BaHfTe$_2$ (Cmcm, orthorhombic) | r²SCAN (remark: the magnetic order is undecided) | net magnetization: 0.01 Bohr magnetons per atom
K$_5$HfO$_3$N (Pbca, orthorhombic) | r²SCAN | net magnetization: 0.00 Bohr magnetons per atom
PbIn$_2$S$_4$ (Cmcm, orthorhombic) | r²SCAN | net magnetization: 0.00 Bohr magnetons per atom
ThFe$_4$Al$_8$ (I4/mmm, tetragonal) | r²SCAN | net magnetization: 0.00 Bohr magnetons per atom
Y4MnN5 (P-1) | r²SCAN | net magnetization: 0.00 Bohr magnetons per atom
Y$_8$Si (P-3m1, trigonal) | r²SCAN (remark: the magnetic order is undecided) | net magnetization: 0.02 Bohr magnetons per atom
La$_3$Ni$_4$ (Cmcm, orthorhombic) | r²SCAN | net magnetization: 0.00 Bohr magnetons per atom
MoCu6 (P6/mcc) | r²SCAN | net magnetization: 0.00 Bohr magnetons per atom
ZrSe$_4$ (P-3m1, trigonal) | r2SCAN+rVV10 | net magnetization: 0.00 Bohr magnetons per atom
ScPtAs (F-43m, cubic) | r²SCAN | net magnetization: 0.00 Bohr magnetons per atom
CuO (copper(II) oxide) (Cc, monoclinic) | r2SCAN+U | net magnetization: 0.00 Bohr magnetons per atom
YMg2O2(PO4) (C2/c) | r2SCAN+rVV10 | net magnetization: 0.00 Bohr magnetons per atom
Ga$_2$TeSe$_2$ (Cc, monoclinic) | r2SCAN+rVV10 | net magnetization: 0.00 Bohr magnetons per atom
TaVGe$_2$ (Immm, orthorhombic) | r²SCAN | net magnetization: 0.00 Bohr magnetons per atom
Ni2VGa (Fm-3m) | r²SCAN | net magnetization: 0.00 Bohr magnetons per atom
TaCo$_3$CuAs$_4$ (P2$_1$/m, monoclinic) | r2SCAN+rVV10 (remark: the magnetic order is undecided) | net magnetization: 0.06 Bohr magnetons per atom
orthorhombic calcium metaplumbate | r2SCAN+rVV10 | net magnetization: 0.00 Bohr magnetons per atom
Mn$_2$AlO$_2$F$_3$ (Pnma, orthorhombic) | r2SCAN+U | net magnetization: 0.00 Bohr magnetons per atom
Co$_{14}$Ni (P4$_2$/mnm, tetragonal) | r²SCAN | net magnetization: 1.78 Bohr magnetons per atom
Bi$_2$Ge$_2$S$_5$ (R-3m, rhombohedral) | r2SCAN+rVV10 | net magnetization: 0.00 Bohr magnetons per atom
VAs$_2$O$_6$ (P2$_1$, monoclinic) | r2SCAN+U | net magnetization: 0.00 Bohr magnetons per atom
Co2NbSi (Cmc21) | r²SCAN | net magnetization: 0.00 Bohr magnetons per atom
FeP$_3$N$_6$ (Ibam, orthorhombic) | r2SCAN+rVV10 | net magnetization: 0.00 Bohr magnetons per atom
CuFeGaRhO$_5$ (P3m1, trigonal) | r2SCAN+U+rVV10 | net magnetization: 0.00 Bohr magnetons per atom